First-principles data

| Compound | System | Theory | Remark | Result |
|---|---|---|---|---|
| α-cristobalite SiO2(101) with 4.9 single silanols per nm² | reaction O-H* + GeMe4 → O-GeMe3* + CH4 (first ligand exchange), 1.63 nm² cell | transition-state theory on HSE06-D3(BJ)//r2SCAN+rVV10 with a ωB97M-V cluster correction | r2SCAN+rVV10 missed its lab check on barriers | log10 of the gas-surface reaction rate per available site (s⁻¹) at a reactant partial pressure of 1 Torr and 100 °C -15.9; log10 of the gas-surface reaction rate per available site (s⁻¹) at a reactant partial pressure of 1 Torr and 200 °C -12.3; log10 of the gas-surface reaction rate per available site (s⁻¹) at a reactant partial pressure of 1 Torr and 300 °C -9.9; log10 of the gas-surface reaction rate per available site (s⁻¹) at a reactant partial pressure of 1 Torr and 400 °C -8.2; log10 of the first-order rate constant in s⁻¹ for barrier crossing from the adsorbed state at 100 °C -11.3; log10 of the first-order rate constant in s⁻¹ for barrier crossing from the adsorbed state at 200 °C -6.5 |
| otherwise H-passivated Si(001)-2×1 surface | reaction Si3H8(g) → Si2H5* + SiH3* (dissociative adsorption) at neighbouring atoms of two dimers in one row (bare Si and bare Si), 2.36 nm² simulation cell | transition-state theory on rev-vdW-DF2//r2SCAN+rVV10 | r2SCAN+rVV10 missed its lab check on barriers | log10 of the rate in s⁻¹ per unoccupied site for gas-phase reactant at 1 Torr crossing the barrier at 400 °C 3.3; log10 of the rate in s⁻¹ per unoccupied site for gas-phase reactant at 1 Torr crossing the barrier at 600 °C 2.8; log10 of the rate in s⁻¹ per unoccupied site for gas-phase reactant at 1 Torr crossing the barrier at 800 °C 2.5; log10 of the rate in s⁻¹ per unoccupied site for gas-phase reactant at 1 Torr crossing the barrier at 1000 °C 2.3; log₁₀ of the first-order rate constant for reaction from the adsorbed state, in s⁻¹, at 400 °C 11.0; log₁₀ of the first-order rate constant for reaction from the adsorbed state, in s⁻¹, at 600 °C 11.2 |